According to HSE06 hybrid DFT, the Nb interstitial (Nb_i) in Si (charge +2, spin 3/2, about Td symmetry, nucleus: Si with 4 Si at 2.35 to 2.36 Å, 5.96 Å from the atom with the most spin, mean of 12 alike) (remark: sensitive to the k-mesh) has a net unpaired spin inside the atomic Voronoi polyhedron of 0.007 electrons, a s-orbital spin population in the atom's PAW sphere of 0.001 electrons and a spin-up minus spin-down p occupation in the atom's PAW sphere of 0.003 electrons.